## ReOF₃⁺ formation from gas-phase ReOF₄ (e⁻ + ReOF₄ → ReOF₃⁺ + F + 2e⁻)
PBE0-D3(BJ)//ωB97X-D3(BJ) results
remark: not checked against measurements
thermochemical threshold energy at 0 K: 14.28 eV

## TiF₂⁺ formation from gas-phase TiOF₂ (e⁻ + TiOF₂ → TiF₂⁺ + O + 2e⁻)
B2GP-PLYP-D3(BJ)//ωB97X-D3(BJ) results
remark: not checked against measurements
thermochemical threshold energy at 0 K: 14.83 eV